Simulation summary

SrScAgTe3 [C2/m] by PBEsol => Voigt–Reuss–Hill shear modulus 21.88 GPa, Young's modulus E in the Hill approximation 56.65 GPa, relative energy vs. the P21/m polymorph 57.09 meV per atom, polycrystalline Poisson's ratio ν (Hill average) 0.295, polycrystalline longitudinal sound velocity 3.541 km/s